{"formula": "α-cristobalite SiO2(101) with 4.9 single silanols per nm²", "case": "band of the Si-O stretch of O bonded to Al and Si (mixed with the Al-O stretch of O bonded to Al and Si; one mode per cell) at the reacting site before the step Al-O-H* + HfCl4 → Al-O-HfCl3* + HCl (earlier: AlMe3 monomer binds at O-H and loses Me as CH4, then H2O replaces the grafted group's Me with OH, releasing CH4 (twice)), 1.6 nm² cell", "xc": "rev-vdW-DF2", "remark": "not checked against measurements", "infrared intensity (per cell, field normal to the surface) [km/mol]": 140}